r2SCAN+rVV10 run on bare, unpassivated (001) surface of the monoclinic polymorph of HfO2, Mo atom (bonded to 6 F, and to O of the surface) of intact adsorbed MoF6, adsorbate coverage of 0.95 per nm² (remark: the surface is metastable, as it has a lower form; partly dissociated, with a bond stretched by over 18%; at best metastable, as a reacted form is lower; a bond of the surface opens) finished: shortest Mo–F bond length = 1.81 angstrom, longest Mo-F bond distance = 2.21 angstrom, adsorbate–surface Mo–O bond length = 1.79 angstrom, Δz above the uppermost heavy atom of the adsorbate-free surface = 1.5 angstrom
r2SCAN+rVV10 run on bare GaAs(110), Mo atom (bonded to 6 F, and to As of the surface) of intact adsorbed MoF6, coverage 0.74 per nm² finished: shortest Mo–F bond length = 1.84 angstrom, longest Mo-F bond distance = 1.98 angstrom, adsorbate–surface Mo–As bond length = 2.86 angstrom, Δz above the uppermost heavy atom of the adsorbate-free surface = 2.0 angstrom